RhCo3Ag2 [Amm2, No. 38] by HSE06 → net magnetization 1.25 μ_B/atom
Ti4AlC2S [P-6m2, No. 187] by LDA → density of electronic states g(E) within roughly 0.2 eV on either side of the Fermi level 0.287 states/eV per atom
HfSn3O8 [Cmmm], -2.25% biaxial strain in the (100) plane by SCAN → theoretical minimum vertical band gap 2.817 eV
Nb3Pd4Si4 [Immm] by r²SCAN+rVV10 → average volume per atom 15.1 Å³/atom